Calculated properties

interstitial hydrogen near the interface of an Al2O3 layer on In-terminated InP(001), 6.1 Å into the InP from interface 2, the lower cation-terminated (001) face of InP against Al2O3, bonded to 1 P at charge +1, bonded to 1 In at charge -1
functional: TASK
remark: one site in one model; its depth differs with its charge; the same calculation in HSE06 missed its lab check
disproportionation energy U_eff for 2 D^q → D^(q+1) + D^(q−1), q = 0: -0.51 eV

near-interface C interstitial in the nitrided SiO2/4H-SiC(11-20) stack, 0.9 Å into the 4H-SiC from interface 2, bonded to 1 O at charge +2, bonded to 1 N + 3 Si at charge -2
functional: HISS
remark: one site in one model; the same calculation in HSE06 missed its lab check
disproportionation energy U_eff for 2 D^q → D^(q+1) + D^(q−1), q = 0: 1.92 eV